Calculated properties

| crystal | symmetry | case | experimental value | method | remark | result |
|---|---|---|---|---|---|---|
| MgMn2GeO6 | R3, #146 | - | - | HSE06 | - | largest atomic spin magnetic moment 4.521 μ_B |
| CaCuTiH6 | F-43m | - | - | AM05 | - | largest atomic spin magnetic moment 0.831 μ_B |
| CdCl2-type cobalt(II) chloride | - | - | ordered moment 3.1 μB (rhombohedral, for Co, neutron diffraction) | r²SCAN+SOC | - | largest atomic spin magnetic moment 2.623 μ_B; magnitude of the largest atomic orbital magnetic moment 0.084 μ_B |
| Ba3NiO4 | R-3c | +1% biaxial strain in the (0001) plane, other dimensions held | - | HSE06 | - | largest atomic spin magnetic moment 1.481 μ_B |
| Ba2GdSbO6 double perovskite | - | - | - | r²SCAN0 | - | largest atomic spin magnetic moment 6.800 μ_B |
| CoO (cobalt monoxide) | F-43m, #216 | noncoplanar tetrahedral spin state | CoO (Fm-3m): ordered moment 3.8 μB (for Co, bulk) | r2SCAN | - | largest atomic spin magnetic moment 2.310 μ_B |
| MnAlBSnO6 | R3 | - | - | TASK | - | largest atomic spin magnetic moment 4.588 μ_B |
| Pb2FeSbO6 | Fm-3m, #225 | - | - | LDA | not the ground state | largest atomic spin magnetic moment 3.829 μ_B |